Compound, Symmetry, Case, Method, "Average κ_L at room temperature (MLIP, BTE) [W m-1 K-1]", "Lattice contribution to the thermal conductivity at room temperature, maximum over all directions (Boltzmann transport, machine-learnt potential) [W m-1 K-1]", "Phonon thermal conductivity κ_ph in the direction where it is lowest, from the Boltzmann equation with an ML potential at room temperature [W m-1 K-1]", Ratio of maximum to minimum directional lattice thermal conductivity at room temperature from the Boltzmann transport equation with a machine learning interatomic potential, "Isotopically pure mean κ_L at room temperature (MLIP, BTE) [W m-1 K-1]", Average phonon linewidth-to-frequency ratio at room temperature from the Boltzmann transport equation with a machine-learned interatomic potential [%]
monoclinic CaV2O6, C2/m, temperature: 300, "Boltzmann equation in PET-MAD, on a structure that the potential relaxed and DFT didn't", 2.96, 4.68, 1.55, 3.03, 2.97, 5.74